Computed values

Mo3CuAl2 intermetallic (P2/m, monoclinic) | r2SCAN meta-GGA | average Mo-site bond length (12 nearest neighbors) 2.753 Å
GeSi3 (Cc), +1.5% uniaxial strain along [100] | DFT (PBEsol) | volume 19 Å³ per atom
RbK4CuO2Te (P4/mmm, tetragonal), using the RbK4CuO2Se cell parameters | DFT (PBEsol) | min. optical phonon freq. at Γ (imag. as negative) 66.02 cm-1
Ag2Zn3Al intermetallic (R-3m, rhombohedral) | HSE06 hybrid DFT | ΔHf 0.0 eV atom⁻¹